Computed values

compound & symmetry & method & remark & magnetic moment per atom [μ_B/atom] \\
\hline
SrMnSi$_2$O$_6$ & C2/c & r²SCAN+U & - & 0.00 \\
La$_4$Zn$_5$P & P-3m1 & DFT (r2SCAN) & - & 0.00 \\
NbFe$_4$Si$_2$ & P4$_2$/mnm & DFT (r2SCAN) & - & 1.31 \\
NaCuMnGeO4 & P2/c & r²SCAN+U & - & 0.00 \\
hafnium zirconium tin oxide (HfZrSnO6) & P-1, no. 2 & r²SCAN+rVV10 & - & 0.00 \\
Rb$_2$FeAl$_3$ & C2/m & DFT (r2SCAN) & - & 0.00 \\
Sr4Tc5O15 & P4/m & DFT (r2SCAN) & - & 0.00 \\
CuGaSi$_2$ & I4/mmm & DFT (r2SCAN) & - & 0.00 \\
In$_2$VO$_5$ & Pna2$_1$ & r²SCAN+U & the magnetic order is undecided & 0.12 \\
Cs$_2$ZnSiS$_4$ & C2 & DFT (r2SCAN) & - & 0.00 \\
BiFe$_2$SbO$_8$ & P2 & r²SCAN+U & - & 0.00 \\
CaNi2SiH & Cmcm & DFT (r2SCAN) & - & 0.00 \\
CsGe & P-43n & DFT (r2SCAN) & - & 0.00 \\
Ga$_2$SiO$_3$ & P-1 & DFT (r2SCAN) & - & 0.00 \\
tellurium trioxide & P-1 & DFT (r2SCAN) & - & 0.00 \\
Li$_4$Ba$_4$BeB$_{29}$ & P4mm & DFT (r2SCAN) & the magnetic order is undecided & 0.02 \\
GaNbO3 & P21/c & DFT (r2SCAN) & - & 0.00 \\
YBiCoS$_5$ & P2$_1$ & r²SCAN+rVV10 & the magnetic order is undecided & 0.12 \\
Ca3Sb2As4 & C2/m & r²SCAN+rVV10 & - & 0.00 \\
Al$_2$GeSb$_2$ & P3m1 & r²SCAN+rVV10 & - & 0.00 \\
Mo5P3 & Pm & r²SCAN+rVV10 & - & 0.00 \\
AlVO$_2$(BO$_3$) & P2$_1$/c & r²SCAN+U & the magnetic order is undecided & 0.00 \\
VMo3N4 & P-6m2 & DFT (r2SCAN) & - & 0.00 \\
copper(III) oxide & Fdd2 & r²SCAN+rVV10 & - & 0.00 \\